First-principles data

Formula  Space group  Functional  Volume [Å3/atom]
tetragonal BaLaCuO4  I4mm, tetragonal  LDA  13.4